Relaxed structures from a DFT study of the reaction MoO2Cl2* → MoOCl2* + O* on Si-terminated Mo3Si(110) precovered with 14.8 H per nm²

They can include metastable forms and reference structures, such as a clean host or a free molecule. Learned potentials proposed many of the starting structures, and made any amorphous part.

A slab (H20Mo48Si24), relaxed in rev-vdW-DF2 with the first 32 atoms held:
92
Lattice="11.9807 0 0 -3.9936 11.2955 0 0 0 22.5" pbc="T T F"
Si 5.99 0 6
Si 9.984 1.412 6
Si 1.997 2.824 6
Si 5.99 4.236 6
Si -1.997 5.648 6
Si 1.997 7.06 6
Si 5.99 8.472 6
Si -1.997 9.884 6
Mo 0.499 0.706 6.865
Mo 3.494 0.706 6.865
Mo -0.499 3.53 6.865
Mo 8.486 3.53 6.865
Mo 4.493 6.354 6.865
Mo 7.488 6.354 6.865
Mo 0.499 9.178 6.865
Mo 3.494 9.178 6.865
Mo 7.987 0.706 7.729
Mo 5.99 2.118 7.729
Mo 3.994 3.53 7.729
Mo 1.997 4.942 7.729
Mo 0 6.354 7.729
Mo -1.997 7.766 7.729
Mo 7.987 9.178 7.729
Mo 5.99 10.589 7.729
Mo 1.498 2.118 8.594
Mo 10.483 2.118 8.594
Mo 6.489 4.942 8.594
Mo 9.485 4.942 8.594
Mo 2.496 7.766 8.594
Mo 5.491 7.766 8.594
Mo -1.498 10.589 8.594
Mo 1.498 10.589 8.594
Si 3.983 1.41 9.435
Si 7.99 2.823 9.418
Si -0.004 4.237 9.44
Si 4 5.656 9.444
Si 7.993 7.068 9.411
Si -0.01 8.468 9.432
Si 4.004 9.886 9.425
Si -3.983 11.293 9.414
Mo 9.438 0.651 10.332
Mo 6.513 0.778 10.339
Mo 5.478 3.442 10.311
Mo 2.54 3.607 10.309
Mo 1.42 6.315 10.317
Mo -1.458 6.399 10.345
Mo -2.515 9.125 10.339
Mo 6.56 9.225 10.278
Mo -0.022 2.094 11.106
Mo 9.965 3.517 11.145
Mo 7.989 4.945 11.104
Mo 2.012 9.188 11.082
Mo 0 10.583 11.148
Mo 1.975 0.69 11.153
Mo 5.993 6.372 11.159
Mo 4.018 7.773 11.159
Mo 4.484 10.51 12.04
Mo 3.612 5.08 12.051
Mo 8.377 7.661 12.128
Mo 7.552 10.718 12.118
Mo 4.365 1.963 12.175
Mo 7.539 2.204 12.22
Mo 0.424 4.766 12.204
Mo -0.381 7.854 12.208
H -0.746 3.261 12.544
H 8.701 3.756 12.529
H 3.26 9.037 12.488
H 0.647 9.455 12.531
H 3.29 0.389 12.567
H 0.64 0.975 12.562
H 7.405 6.043 12.55
Si 2.173 2.971 12.696
Si 5.819 4.113 12.706
Si 1.98 6.852 12.706
Si 6.09 8.615 12.694
Si 6.035 0.205 12.858
Si 9.925 1.29 12.901
Si -1.876 5.788 12.879
Si -2.132 9.712 12.896
H 6.975 3.319 13.632
H 0.82 7.656 13.619
H 1.038 3.778 13.652
H 7.362 1.464 13.779
H 8.597 7.765 13.841
H 7.593 10.685 13.844
H 4.62 1.77 13.88
H 0.17 5.163 13.86
H -0.868 7.823 13.858
H 9.679 5.341 14.241
H 2.029 10.802 14.183
H 10.274 1.844 14.253
H -1.787 10.193 14.268
